DFT results

According to DFT (PBEsol), monoclinic Ag3HfF7 (No. 8) (remark: without LO-TO splitting) has a highest Γ-point phonon frequency of 553 cm⁻¹. At the PET-OMat-S+D3(BJ) (machine-learned potential) level, triclinic C56H62Sn2 (No. 2) (remark: without LO-TO splitting) shows a highest Γ-point phonon frequency of 3158 cm⁻¹. At the MS0 level, LiO3 (Imm2) (+2.4% shear strain between [010] and [100]) shows a DOS near E_F (about ±0.2 eV) of 0.200 states/eV per atom, a Fermi velocity averaged over the Fermi surface of 3.369 10⁵ m/s, an E(ε) − E(0) of 0.511 meV per atom and a tangential stress of 0.685 GPa. At the PET-OMat-S (machine-learned potential) level, monoclinic Ca2RuRhO6 (No. 12) (remark: without LO-TO splitting) shows a highest Γ-point phonon frequency of 627 cm⁻¹. According to hybrid DFT (HSE06), cubic NaBaZnSb (No. 216) has an effective mass of electrons of 0.21 m_e. At the hybrid DFT (HSE06) level, tetragonal LiTaF6 (No. 132) shows an elastic Debye temperature θ_D of 173.5 K. According to OFR2, orthorhombic MgRu2P (No. 63) (remark: doubtful: it includes the strain energy of another functional's geometry) has an E_f of -0.43 eV per atom. At the DFT (PBEsol) level, monoclinic Pb3Ge5Se2Te6 (No. 8) (+0.5% strain applied along the [100] axis) shows a mean atomic volume of 27.7 Å^3/atom. At the AM05 level, tetragonal In2TeS (No. 123) shows a mean atomic volume of 26.3 Å^3/atom. At the Stillinger-Weber (force field) level, tetragonal Zn4S2SeTe (No. 121) shows a minimum optical phonon frequency ω_min at the Γ point (imaginary modes negative) of 117.9 cm⁻¹. At the hybrid DFT (HSE06) level, tetragonal Ta4VMn5 (No. 123) (remark: without LO-TO splitting) shows a highest Γ-point phonon frequency of 374 cm⁻¹. At the PET-OMAD-S (machine-learned potential) level, tetragonal AlV4Mo5 (No. 123) shows a minimum optical phonon frequency ω_min at the Γ point (imaginary modes negative) of 48.98 cm⁻¹. According to hybrid DFT (HSE06), Ti2TaSn (P42/mmc) has a DOS near E_F (about ±0.4 eV) of 1.129 states/eV per atom. According to DFT (LDA), triclinic VMo3Au2 (No. 1) (fixed Nb3VAu2 cell) has a DOS near E_F (about ±0.2 eV) of 0.821 states/eV per atom. According to PET-OMAD-S+D3(BJ) (machine-learned potential), monoclinic In2Ga4TeS3Se2 (No. 8) has a mean atomic volume of 23.6 Å^3/atom. At the MACE-MPA-0 (machine-learned potential) level, monoclinic ScInN2 (No. 8) shows a minimum optical phonon frequency ω_min at the Γ point (imaginary modes negative) of 99.05 cm⁻¹.